Relaxed structures from a DFT study of the reaction SiH2* → SiH* + H* (further dissociation; following SiH4 → SiH3* + H* and then SiH3* → SiH2* + H*; the grafted Si is bonded to three Cu of the surface) on bare Cu(111)

They can include metastable forms and reference structures, such as a clean host or a free molecule. Learned potentials proposed many of the starting structures, and made any amorphous part.

A slab (Cu64H4Si), relaxed in r2SCAN+rVV10 with the first 32 atoms held:
69
Lattice="10.07 0 0 -5.035 8.7209 0 0 0 22.5" pbc="T T F"
Cu 0 1.454 6
Cu 2.518 1.454 6
Cu 5.035 1.454 6
Cu 7.552 1.454 6
Cu -1.259 3.634 6
Cu 1.259 3.634 6
Cu 3.776 3.634 6
Cu 6.294 3.634 6
Cu -2.518 5.814 6
Cu 0 5.814 6
Cu 2.518 5.814 6
Cu 5.035 5.814 6
Cu -3.776 7.994 6
Cu -1.259 7.994 6
Cu 1.259 7.994 6
Cu 3.776 7.994 6
Cu 1.259 0.727 8.056
Cu 3.776 0.727 8.056
Cu 6.294 0.727 8.056
Cu 8.811 0.727 8.056
Cu 0 2.907 8.056
Cu 2.518 2.907 8.056
Cu 5.035 2.907 8.056
Cu 7.552 2.907 8.056
Cu -1.259 5.087 8.056
Cu 1.259 5.087 8.056
Cu 3.776 5.087 8.056
Cu 6.294 5.087 8.056
Cu -2.518 7.267 8.056
Cu 0 7.267 8.056
Cu 2.518 7.267 8.056
Cu 5.035 7.267 8.056
Cu 5.033 0 10.095
Cu 7.544 0.021 10.117
Cu -1.243 2.169 10.109
Cu 1.253 2.2 10.104
Cu 3.749 2.173 10.111
Cu 6.286 2.184 10.087
Cu -2.525 4.377 10.103
Cu -0.02 4.355 10.115
Cu 2.512 4.366 10.089
Cu 5.048 4.365 10.129
Cu -1.272 6.541 10.108
Cu 1.257 6.542 10.068
Cu 3.78 6.54 10.101
Cu -3.783 6.565 10.093
Cu -2.52 8.712 10.119
Cu 5.024 8.709 10.118
Cu 5.001 1.469 12.116
Cu 3.782 3.624 12.124
Cu -0.083 5.782 12.139
Cu 2.588 5.776 12.133
Cu 0.01 1.45 12.169
Cu 2.506 1.461 12.185
Cu 7.55 1.473 12.184
Cu -1.274 3.625 12.178
Cu 6.288 3.619 12.187
Cu 1.255 3.675 12.17
Cu -2.549 5.84 12.172
Cu 5.048 5.821 12.179
Cu -3.786 8.001 12.247
Cu -1.226 7.997 12.166
Cu 3.722 7.992 12.162
Cu 1.245 8.077 12.152
H 1.252 0.758 13.134
H 7.553 2.91 13.122
H 6.286 6.522 13.144
Si 1.262 6.519 13.771
H 1.256 6.512 15.261

A slab (Cu64H4Si), relaxed in r2SCAN+rVV10 with the first 32 atoms held:
69
Lattice="10.07 0 0 -5.035 8.7209 0 0 0 22.5" pbc="T T F"
Cu 0 1.454 6
Cu 2.518 1.454 6
Cu 5.035 1.454 6
Cu 7.552 1.454 6
Cu -1.259 3.634 6
Cu 1.259 3.634 6
Cu 3.776 3.634 6
Cu 6.294 3.634 6
Cu -2.518 5.814 6
Cu 0 5.814 6
Cu 2.518 5.814 6
Cu 5.035 5.814 6
Cu -3.776 7.994 6
Cu -1.259 7.994 6
Cu 1.259 7.994 6
Cu 3.776 7.994 6
Cu 1.259 0.727 8.056
Cu 3.776 0.727 8.056
Cu 6.294 0.727 8.056
Cu 8.811 0.727 8.056
Cu 0 2.907 8.056
Cu 2.518 2.907 8.056
Cu 5.035 2.907 8.056
Cu 7.552 2.907 8.056
Cu -1.259 5.087 8.056
Cu 1.259 5.087 8.056
Cu 3.776 5.087 8.056
Cu 6.294 5.087 8.056
Cu -2.518 7.267 8.056
Cu 0 7.267 8.056
Cu 2.518 7.267 8.056
Cu 5.035 7.267 8.056
Cu 7.536 0.017 10.13
Cu -1.243 2.178 10.123
Cu 1.254 2.19 10.091
Cu 3.752 2.181 10.125
Cu 6.286 2.186 10.084
Cu -2.518 4.37 10.112
Cu -0.015 4.355 10.106
Cu 2.509 4.366 10.086
Cu 5.044 4.358 10.139
Cu -1.281 6.542 10.096
Cu 1.257 6.534 10.084
Cu 3.782 6.536 10.097
Cu -3.785 6.56 10.09
Cu -2.529 8.716 10.102
Cu 0.004 8.716 10.107
Cu 5.032 8.714 10.102
Cu 5.019 1.447 12.12
Cu 1.256 3.597 12.143
Cu 2.587 5.843 12.136
Cu -0.099 5.854 12.116
Cu -1.249 8.017 12.124
Cu 3.746 8.013 12.118
Cu 0.007 1.434 12.173
Cu 2.514 1.442 12.186
Cu 7.543 1.454 12.185
Cu -1.251 3.643 12.235
Cu 3.767 3.638 12.164
Cu 6.29 3.612 12.185
Cu -2.553 5.843 12.17
Cu 5.048 5.826 12.177
Cu -3.786 7.995 12.249
Cu 1.249 7.969 12.192
H 1.257 0.737 13.134
H 7.544 2.902 13.121
H 6.283 6.516 13.149
Si 1.216 5.16 13.771
H 1.196 5.16 15.261

A slab (Cu64H4Si), relaxed in r2SCAN+rVV10 with the first 32 atoms held:
69
Lattice="10.07 0 0 -5.035 8.7209 0 0 0 22.5" pbc="T T F"
Cu 0 1.454 6
Cu 2.518 1.454 6
Cu 5.035 1.454 6
Cu 7.552 1.454 6
Cu -1.259 3.634 6
Cu 1.259 3.634 6
Cu 3.776 3.634 6
Cu 6.294 3.634 6
Cu -2.518 5.814 6
Cu 0 5.814 6
Cu 2.518 5.814 6
Cu 5.035 5.814 6
Cu -3.776 7.994 6
Cu -1.259 7.994 6
Cu 1.259 7.994 6
Cu 3.776 7.994 6
Cu 1.259 0.727 8.056
Cu 3.776 0.727 8.056
Cu 6.294 0.727 8.056
Cu 8.811 0.727 8.056
Cu 0 2.907 8.056
Cu 2.518 2.907 8.056
Cu 5.035 2.907 8.056
Cu 7.552 2.907 8.056
Cu -1.259 5.087 8.056
Cu 1.259 5.087 8.056
Cu 3.776 5.087 8.056
Cu 6.294 5.087 8.056
Cu -2.518 7.267 8.056
Cu 0 7.267 8.056
Cu 2.518 7.267 8.056
Cu 5.035 7.267 8.056
Cu 2.505 0.007 10.103
Cu 5.011 0.006 10.063
Cu 7.544 0.008 10.09
Cu 1.253 2.207 10.108
Cu 3.772 2.207 10.105
Cu 6.3 2.16 10.116
Cu 8.792 2.157 10.115
Cu -0.016 4.348 10.138
Cu 2.512 4.389 10.093
Cu 7.545 4.361 10.102
Cu -1.269 6.537 10.112
Cu 1.267 6.53 10.1
Cu 3.771 6.524 10.121
Cu 6.28 6.54 10.078
Cu -5.015 8.719 10.074
Cu 5.044 4.356 10.152
Cu 0.035 1.463 12.121
Cu 2.507 1.461 12.126
Cu 4.983 1.464 12.13
Cu -0.043 5.814 12.14
Cu -1.297 8.012 12.137
Cu 1.101 8.005 12.071
Cu 3.895 8.022 12.066
Cu -1.27 3.605 12.175
Cu 6.294 3.587 12.183
Cu 1.262 3.668 12.182
Cu 3.757 3.669 12.179
Cu -2.527 5.813 12.168
Cu 5.067 5.826 12.203
Cu -3.741 7.995 12.186
Cu 2.509 5.9 12.345
Cu 7.539 1.356 12.377
H 7.545 2.904 13.132
H 2.514 4.367 13.14
H -3.722 6.537 13.132
Si 2.501 7.923 13.758
H 2.533 7.918 15.247

A slab (Cu64H4Si), relaxed in r2SCAN+rVV10 with the first 32 atoms held:
69
Lattice="10.07 0 0 -5.035 8.7209 0 0 0 22.5" pbc="T T F"
Cu 0 1.454 6
Cu 2.518 1.454 6
Cu 5.035 1.454 6
Cu 7.552 1.454 6
Cu -1.259 3.634 6
Cu 1.259 3.634 6
Cu 3.776 3.634 6
Cu 6.294 3.634 6
Cu -2.518 5.814 6
Cu 0 5.814 6
Cu 2.518 5.814 6
Cu 5.035 5.814 6
Cu -3.776 7.994 6
Cu -1.259 7.994 6
Cu 1.259 7.994 6
Cu 3.776 7.994 6
Cu 1.259 0.727 8.056
Cu 3.776 0.727 8.056
Cu 6.294 0.727 8.056
Cu 8.811 0.727 8.056
Cu 0 2.907 8.056
Cu 2.518 2.907 8.056
Cu 5.035 2.907 8.056
Cu 7.552 2.907 8.056
Cu -1.259 5.087 8.056
Cu 1.259 5.087 8.056
Cu 3.776 5.087 8.056
Cu 6.294 5.087 8.056
Cu -2.518 7.267 8.056
Cu 0 7.267 8.056
Cu 2.518 7.267 8.056
Cu 5.035 7.267 8.056
Cu 5.024 0.002 10.082
Cu 7.561 0.031 10.078
Cu -1.255 2.175 10.083
Cu 1.269 2.179 10.09
Cu 3.771 2.213 10.119
Cu 6.283 2.18 10.093
Cu -0.02 4.331 10.072
Cu -2.521 4.384 10.112
Cu 2.499 4.389 10.104
Cu 5.043 4.368 10.122
Cu -1.276 6.549 10.099
Cu 1.262 6.541 10.09
Cu 3.756 6.537 10.122
Cu 6.272 6.53 10.098
Cu -5.023 8.705 10.101
Cu -2.503 8.703 10.134
Cu 0.028 1.438 12.11
Cu 2.52 1.447 12.133
Cu 4.998 1.476 12.134
Cu 1.235 3.598 12.118
Cu -0.076 5.673 12.056
Cu 3.772 8.044 12.113
Cu 1.33 8.129 12.072
Cu 7.566 1.494 12.181
Cu -1.284 3.598 12.178
Cu 6.281 3.624 12.162
Cu 3.739 3.674 12.172
Cu -2.547 5.84 12.204
Cu 4.992 5.837 12.233
Cu -3.773 7.99 12.178
Cu -1.194 7.98 12.249
Cu 2.404 5.879 12.354
H 7.523 2.929 13.128
H 3.719 5.103 13.137
H 6.27 6.553 13.136
Si 0.438 6.993 13.732
H 0.439 6.968 15.222
